{"compound": "ordered Mg0.25Cd0.75Se0.25S0.75", "space_group": "R3m", "method": "PBEsol", "conduction-band effective mass [mₑ]": 0.14}
{"compound": "AgTlSe", "space_group": "Pnma", "system": "-2.4% isotropic strain within the (010) plane", "method": "HSE06", "calculated energy gap [eV]": 0.97}
{"compound": "K2LiScI2Br4", "space_group": "I4/m", "system": "+0.75% isotropic strain within the (110) plane", "method": "HSE06", "calculated energy gap [eV]": 4.13}
{"compound": "Ti6PdSn", "space_group": "Pm-3", "method": "PBEsol", "room-temperature resistivity [μΩ-cm]": 73.8}
{"compound": "AlInWO6", "space_group": "P312", "system": "+2% isotropic strain within the (10-10) plane", "method": "PBE0", "calculated energy gap [eV]": 4.38}
{"compound": "ordered Cs0.5Rb0.5LaO2", "space_group": "P-6m2", "method": "r2SCAN", "orientationally averaged effective hole mass (harmonic average) [mₑ]": 1.631}
{"compound": "BiGaO3", "space_group": "Pcca", "system": "+2.4% uniaxial strain along [001], other dimensions held", "method": "r2SCAN+D4", "one-third of the trace of the high-frequency dielectric tensor": 4.741, "zero-frequency electronic refractive index (directional average)": 2.177}
{"compound": "Ge6SiO8", "space_group": "F-43m", "method": "MS1", "median ħω of optical transitions [eV]": 6.688}